DFT results

PBE+D3(BJ) run on C2K12SeTe (No. 10) (remark: doubtful: it includes the strain energy of another functional's geometry) finished: formation energy = 0.23 eV/atom
DFT (PBEsol) run on Lu2AlGaO6 (R3) finished: formation energy = -3.17 eV/atom
rSCAN run on Cu6Ga2In3O12Sc (No. 162) (remark: doubtful: it includes the strain energy of another functional's geometry) finished: formation energy = -1.55 eV/atom
DFT (PBEsol) run on GeO8SiSn2 (No. 5) finished: formation energy = -1.82 eV/atom